DFT results

| Compound | Space group | System | Theory | Remark | Emission width at 0 K (hole capture at charge -4) [eV] |
|---|---|---|---|---|---|
| monoclinic HfO$_2$ | #14 | substitutional Pd on the Hf site, spin state with total moment 1 μB for defect charge -3 and 0 μB for defect charge -4 | r2SCAN | it has rearranged away from the named sites; a lower electronic state was found; one vibration describes it poorly; the host also self-traps holes; such values missed their lab check | 0.39 |